Simulation summary

We ran r²SCAN with a full core hole on an O atom (neighbours Zn at 2.00 Å (which has 5 O), In at 2.03 Å (5 O), In at 2.05 Å (4 O); 2.31 Å from the defect) at an O vacancy (charge +2; the missing O was bonded to 2 In and 2 Zn; nearest metals In at 2.1 Å, Zn at 2.6 Å, Zn at 2.6 Å, In at 2.7 Å and Zn at 3.2 Å) in a-In-Zn-O (cation ratio In:Zn = 1:3) (1 eV smearing, energy calibration from the experimental ZnO peak position) (remark: not checked against measurements; a learned potential made the glass; includes a lasting rearrangement of the glass) and found that its oxygen K-edge photoabsorption cross section at peak 1 of 4 is 0.72 Mb, its oxygen K-edge photoabsorption cross section at peak 2 of 4 is 0.70 Mb, its O K-edge absorption cross section at the 3rd of 4 peaks is 0.87 Mb and its O K-edge XAS intensity at the top of peak 4 of 4 (as a cross section) is 0.40 Mb.
When N substituting for O (NO) in rutile germanium dioxide [No. 136] (defect charge -1, conc. 1E20 cm-3, w/o free-carrier scattering, directional avg.) is calculated with PBEsol (partly with r²SCAN force constants) + T-matrix and Boltzmann transport (remark: the same calculation in r2SCAN missed its lab check on dopants that give free carriers; the defect's scattering is probably a little low), the κ_L (300 K, defect IFC perturbation only) is 42.9 W m⁻¹ K⁻¹.
When a Ga atom (neighbours O at 1.81, 1.81, 1.89 and 1.89 Å; nearest metal Ga at 3.05 Å) in amorphous InGaZnO4 of low density (4.75 g/cm³) (defect-free, quenched sample 8) is calculated with HSE06 ΔSCF on r²SCAN geometries (remark: not checked against measurements; a learned potential made the glass), the ΔBE(Ga 2p) relative to the Ga mean in the defect-free film is -0.05 eV.
We ran r²SCAN on TaN [Fm-3m] (in tension along [100], other stresses relaxed) (remark: in r2SCAN the structure is unstable, or nearly so, even before it's strained) and found that its transverse strain ε_[010] under an applied tensile strain of 12.5% is -2.2 %, its transverse strain ε_[010] under an applied tensile strain of 13.8% is -2.4 % and its transverse strain ε_[010] under an applied tensile strain of 15% is -2.6 %.
We ran RPBE//rev-vdW-DF2 on cyclo[CH2CH2CH2CHCH] adsorbed on Sc/Si-terminated ScSi(010) (axes c < a < b) (remark: the same calculation in rev-vdW-DF2 missed its lab check; the program warned about an electronic state) and found that its adsorption energy, with more negative values meaning stronger binding is 0.06 eV and its formation energy (reference species: CH4(g), H2(g)) is 5.43 eV.
We ran transition-state theory on r²SCAN+rVV10 on the reaction Ru(PhEt)(Et-chd) → Ru(PhEt)* + Et-chd* (Ru(PhEt)(Et-chd) = (1-ethyl-1,4-cyclohexadiene)(ethylbenzene)ruthenium) at a full inhibitor layer of pyridine (bound by pyridine → C5H4N* + ½ H2; 4.5 per nm²) on clean TiN (100) facet (in-plane cell area 1.78 nm², pressure of the gas 10 Pa) (remark: not checked against measurements; a structure isn't fully relaxed; a surface atom is drawn up, over an unknown barrier; from a constrained structure, not a true saddle; its electronic state is in doubt; the final products' energy is unknown; with estimated vibrations) and found that its log10 of the net rate per site in s⁻¹ at 150 °C, for this reaction in the absence of competing ones is -77.2, its log10 of the net rate per site in s⁻¹ at 250 °C, for this reaction in the absence of competing ones is -62.7 and its log10 of the net rate per site in s⁻¹ at 350 °C, for this reaction in the absence of competing ones is -52.8.
When Ti substituting for Zr (TiZr) in zirconium nitride [No. 225] (Δμ_i ≤ 0 and vacancy E_f ≥ 0 as the only bounds on the rich limits, no limits from other compounds) is calculated with r²SCAN (remark: not checked against measurements), the Ti impurity formation energy in the Zr-rich limit, referenced to bulk Ti is 0.00 eV and the Ti impurity formation energy in the N-rich limit, referenced to bulk Ti is -2.22 eV.
When AlHCl(a) → AlCl(a) + H(a) on the Rh(111) facet is calculated with optB88-vdW//rev-vdW-DF2 (remark: this method puts whole depositions too far uphill; a bond is so stretched that an adsorbate may be little more than its pieces), the reaction energy for separately adsorbed reactants and products is -0.06 eV.
When substitutional Cl on the O site in amorphous In-Ga-O (In:Ga = 2:1) (O site, original bond lengths Ga–O 1.85 Å, In–O 2.17 Å, In–O 2.18 Å, Ga–O 2.23 Å) is calculated with HISS (remark: a learned potential made the glass; not checked against measurements; one site in one model), the reaction energy ΔE for V_O (charge 0) + ½Cl2 → filled site (charge +1) with E_F at the conduction band minimum (negative if favourable) is -1.88 eV and the reaction energy ΔE for V_O (charge +2) + ½Cl2 → filled site (charge +1) with E_F at the conduction band minimum (negative if favourable) is -1.96 eV.
When a short-circuited SrVO3/BaTiO3/SrVO3 (001) capacitor with a tetragonal P4mm film and SrO-terminated electrodes (17 cation layers, TiO2-terminated, cubic perovskite SrVO3 strained to match the film, abrupt interfaces, single domain) is calculated with RPBE on r²SCAN+rVV10 geometries (remark: the same calculation in HSE06 missed its lab check; sensitive to spin; carriers spilled into the film in r2SCAN+rVV10, so barriers and fields reflect a pinned band edge, not the interface), the electron barrier Φ_e at the interface with negative bound polarization charge is 0.31 eV, the electron injection barrier at the electrode to which the polarization points is -0.25 eV, the hole barrier height for polarization directed away from the interface is 1.59 eV and the hole barrier Φ_h at the interface with positive bound polarization charge is 2.15 eV.
We ran r²SCAN on P21/c ZrO2 with 6.25% of the cations replaced by Sc, charge-balanced by O vacancies at 1.56% site concentration (ε_xx = ε_yy = -1% referred to the polar phase's (001) plane, this phase's own lowest-energy orientation, one SQS realization, Zr30Sc2O63) (remark: not checked against measurements) and found that its ΔE relative to the polar Pca2_1 film is -40.3 meV per formula unit.
When an interstitial O2 molecule in amorphous In-Ga-Zn oxide (In:Ga:Zn = 2:1:3) (at a site beside a void where it rests at charge 0 as a triplet O2 molecule, with O bonded to no metal, and O bonded to Zn at 2.19 Å) is calculated with HISS (remark: a learned potential made the glass; not checked against measurements, and a related check on crystals missed; one site in one model), the defect correlation energy U_eff is 0.46 eV.
When F_i defect in amorphous In-Zn oxide, cation ratio In:Zn = 2:1 (site of a threefold-coordinated fluoride anion at charge -1, F–Zn distances of 2.01, 2.08 and 2.29 Å, Fermi energy at the conduction band edge, with respect to ½F2) is calculated with DD-PBE0 (remark: a learned potential made the glass; not checked against measurements; one site in one model), the E^f (q = -1) is -2.95 eV.
We ran r²SCAN+rVV10 on the reaction Ni(NH3)2* + 2 Cl* → Ni vacancy + NiCl2(NH3)2(g) at a top Ni atom (originally bonded to 5 Cl) on NiCl2 (10-14) (1.44 nm² supercell) (remark: not checked against measurements; another spin state is close in energy) and found that its energy required for desorption of the etch product is 2.98 eV.
We ran r²SCAN on r²SCAN+rVV10 geometries on H in place of N at the 180° domain wall on (11-20) in wurtzite AlN (the armchair inversion boundary, charge +2, one defect per 107 Å² of wall, wall moving held flat) (remark: not checked against measurements; uncorrected for its images' field, which can attract the wall) and found that its easier-direction activation barrier for a domain-wall step across the defect is 1.747 eV, its ΔE‡ of the domain-wall step through the defect, harder direction is 1.747 eV, its overall migration barrier of the domain wall past the defect in the easier direction is 2.427 eV and its E_a for domain-wall motion past the defect (overall, hard direction) is 2.428 eV.
When N(CH3)2 overlayer on CsCl-structured RuSi(110) with both Ru and Si exposed (supercell area of 0.97 nm²) is calculated with optB88-vdW//rev-vdW-DF2 (remark: not checked against measurements; at best metastable in rev-vdW-DF2; a forced packing, past saturation), the average formation energy ΔE_form per adsorbed species at 8.2 adsorbates/nm², with gaseous CH4, NH3 and H2 as references is 4.18 eV.
We ran PBEsol ΔSCF on HSE06 geometries on a Si atom (bonded to 3 O at 1.64 to 1.68 Å and 1 Si at 2.56 Å; 1.3 Å from the defect's centre; 3.8 Å into the amorphous Si4O5N2 from the interface) at an O vacancy (charge 0; 2.7 Å into the amorphous Si4O5N2 from the interface) in a stack of Si4O5N2 on Si(001) (remark: atoms' shifts narrowly missed their lab check; one small model of the interface; the frozen core made Si's shifts 12% too large in test molecules) and found that its Si 2p core-level shift relative to the same atom in the defect-free structure is -0.72 eV, its initial-state component of the Si 2p CLS vs. the same atom in the defect-free cell is -0.05 eV and its Si 2p ΔBE, final-state part (with defect minus without, same atom) is -0.67 eV.
When the gas-phase dissociation Pt(allyl)2⁺ → Pt(allyl) + allyl⁺ is calculated with ωB97M-V//ωB97X-D3(BJ) (remark: not checked against measurements), the ΔE of dissociation at 0 K is 4.58 eV.
We ran r²SCAN ΔSCF on r²SCAN+rVV10 geometries on an O atom (bonded to C, and to In of the surface; accepting an H bond from O) of intact adsorbed acetylacetone (enol) on clean (110)-oriented InP surface (0.68 nm⁻² coverage) (remark: not checked against measurements; less sure, as electrons probably drifted into a level that the hole pulls down) and found that its O 1s binding energy minus that of O bonded to C in gaseous acetylacetone is 0.02 eV and its final-state (screening) part of the O 1s shift (relative to O bonded to C in gaseous Hacac) is -1.87 eV.
When substitutional N complexed with substitutional Sn (NSi–SnSi) in diamond cubic silicon (lowest-energy configuration for each charge state) is calculated with DD-r²SCAN, the (1+/0) thermodynamic transition level above the valence band edge is 0.61 eV, the rate of change with pressure of E_T − E_V for the (+1/0) level is 11 meV/GPa and the ∂(E_CBM − ε(+1/0))/∂P is -28 meV/GPa.
We ran transition-state theory on optB88-vdW//r²SCAN+rVV10 on RuO4 adsorbed on a full inhibitor layer of HCOOH (bound by HCOOH + OH* → CHO2* + H2O; 1.4 per nm²), less one molecule per cell, on methylated amorphous SiO2 (a model of SiOCH), with 2.8 Si-CH3 and 1.4 OH per nm² (1.45 nm² cell, gas at 10 Pa) (remark: not checked against measurements; one patch of a glass that a learned potential made; the slab may have a lower form; with estimated vibrations) and found that its base-10 logarithm of the equilibrium fractional coverage of the intact adsorbate at 250 °C, without reactions is -5.9.
When the band of the Ge-H stretch of GeH bonded to three Ge (one mode per cell) at the reacting site before the step PH3(g) → PH2* + H* (at two bonded surface atoms (bare Ge and bare Ge)) on otherwise H-terminated Ge(110) (1.4 nm² surface cell) is calculated with GGA-PBEsol (remark: not checked against measurements), the out-of-plane IR intensity per cell is 15 km/mol.
We ran optB88-vdW//r²SCAN+rVV10 on the reaction BuPO3H2 → C4H10O3P* + H* (by C-H scission; BuPO3H2 = butylphosphonic acid) on clean (110) facet of Mo (surface cell area 1.12 nm²) (remark: not checked against measurements) and found that its energy of the adsorbed products relative to the separated reactants, with surface annealing is -2.16 eV.
We ran ωB97X-D3(BJ) on gaseous PHF2 (name: difluorophosphine) and found that its P–H distance is 1.428 angstrom, its phosphorus–fluorine distance (centre to ligand) is 1.591 angstrom, its F-P-F bond angle is 99 degrees, its smallest F–P–H valence angle is 95 degrees and its maximum F–P–H valence angle is 96 degrees.